Computed values

Q: What does LAK on r²SCAN geometries give for an O atom (bonded to 2 In and 1 Zn; 3.55 Å from the defect) at an O vacancy (charge +2; the missing O was bonded to 2 Ga and 2 Zn; nearest metals Ga at 2.1 Å, Zn at 2.2 Å, Zn at 2.3 Å, Ga at 2.3 Å and In at 3.4 Å) in a-InGaZnO4 model prepared by cooling at 3 K/ps (remark: such values missed their lab check; a learned potential made the glass)?
A: The quadrupole coupling C_Q of ¹⁷O is 5.03 MHz.